DFT results

- Co3Al4 (I4/mmm, No. 139), under biaxial strain of +1.5% in the (001) plane: PBEsol+SOC density of states within about 0.2 eV of the Fermi energy 0.685 states/eV per atom, maximum local spin moment 0.972 μB, magnitude of the largest atomic orbital magnetic moment 0.047 μB
- TiNi4Cd3 (I4/mmm, No. 139): AM05 density of states within about 0.2 eV of the Fermi energy 0.581 states/eV per atom
- HfPdAg (I4mm), -1% uniaxial strain along [110]: GGA-PBEsol density of states within about 0.2 eV of the Fermi energy 0.377 states/eV per atom, average Fermi velocity 5.230 10⁵ m/s, E_strained − E_unstrained 1.376 meV per atom, tension-positive uniaxial stress -2.517 GPa
- orthorhombic Cu2GeSe3 (Imm2), +2.25% uniaxial strain along [010]: r²SCAN density of states within about 0.2 eV of the Fermi energy 0.125 states/eV per atom, E_strained − E_unstrained 2.803 meV per atom, tension-positive uniaxial stress 1.927 GPa
- TiV5Cr2 (I4/mmm, No. 139), constrained to the TiV5W2 lattice: GGA-PBEsol density of states within about 0.2 eV of the Fermi energy 1.707 states/eV per atom, maximum local spin moment 0.000 μB
- Ti2IrPtCu2Al2 (P-4m2, No. 115): GGA-PBEsol density of states within about 0.2 eV of the Fermi energy 0.628 states/eV per atom
- Pt2NiAl3 (R3m): r²SCAN density of states within about 0.2 eV of the Fermi energy 0.453 states/eV per atom
- WAs2 (tungsten diarsenide) (C2/m, No. 12): OFR2 density of states within about 0.2 eV of the Fermi energy 0.389 states/eV per atom
- La3Mg4Sc (P4/mmm, No. 123): r²SCAN density of states within about 0.2 eV of the Fermi energy 1.090 states/eV per atom
- NbMoPt6 (P4/mmm), -1.5% biaxial strain in the (001) plane: GGA-PBEsol density of states within about 0.2 eV of the Fermi energy 0.999 states/eV per atom, spin polarization near EF 34.57 %, maximum local spin moment 1.387 μB, E_strained − E_unstrained 8.210 meV per atom, average in-plane stress (tensile positive) -5.631 GPa
- Co8Pt (I4/mmm), on the lattice of Co8Ni: HSE density of states within about 0.2 eV of the Fermi energy 0.397 states/eV per atom, spin polarization near EF -51.90 %, maximum local spin moment 2.059 μB
- CuSbSe (Pmn21, No. 31): LDA density of states within about 0.2 eV of the Fermi energy 0.342 states/eV per atom